DFT results

Crystal	Space group	System	Functional	Remark	Result
(001)-oriented zeta-Fe2N-type tungsten hemicarbide surface	-	10.4 Å film	PBEsol	-	density of states N(E) averaged over approximately E_F ± 0.2 eV 0.640 states/eV per atom
(010)-oriented CoNiSi2 surface	Pmn2_1	10.3 Å film	RPBE	-	density of states N(E) averaged over approximately E_F ± 0.2 eV 0.688 states/eV per atom
(010)-oriented ZrTiSi4 surface	Amm2	5.4 Å film	PBEsol	-	density of states N(E) averaged over approximately E_F ± 0.2 eV 0.792 states/eV per atom
MnP-type IrSi	Pnma	(001) surface, 9.4 Å film	PBE	-	density of states N(E) averaged over approximately E_F ± 0.2 eV 0.514 states/eV per atom
(11-20)-oriented PtAu surface	P-6m2	8.3 Å film	WC	doubtful	density of states N(E) averaged over approximately E_F ± 0.2 eV 0.803 states/eV per atom
(100)-oriented WVO4 surface	Cmmm	6.6 Å film	r2SCAN	not the ground state	density of states N(E) averaged over approximately E_F ± 0.2 eV 0.339 states/eV per atom; spin polarization P close to the Fermi level 62.39 %; maximum spin magnetic moment on a single atom 1.037 μ_B
TaSn3Se8	C2/m	two-dimensional (2D) nanosheet, 1 layer	LDA	doubtful	density of states N(E) averaged over approximately E_F ± 0.2 eV 0.248 states/eV per atom
(001)-oriented CrB-type vanadium monoboride surface	Cmcm	7.4 Å film	PW91	-	density of states N(E) averaged over approximately E_F ± 0.2 eV 0.431 states/eV per atom
HgTe (mercury(II) telluride)	I-4m2	-	PBEsol	-	density of states N(E) averaged over approximately E_F ± 0.2 eV 0.394 states/eV per atom; avg. Fermi velocity v_F 11.07 10⁵ m/s
Ba2N (dibarium nitride)	R-3m	(11-20)-oriented surface, 9.8 Å film	r2SCAN	-	density of states N(E) averaged over approximately E_F ± 0.2 eV 0.404 states/eV per atom
V	Im-3m	(110) surface, 16.7 Å film	vdW-DF-C09	-	density of states N(E) averaged over approximately E_F ± 0.2 eV 1.653 states/eV per atom
LaTe (lanthanum monotelluride)	-	film, in (001) orientation,, about 10 Å thick, with Y for the outermost La	PBE	-	density of states N(E) averaged over approximately E_F ± 0.2 eV 0.525 states/eV per atom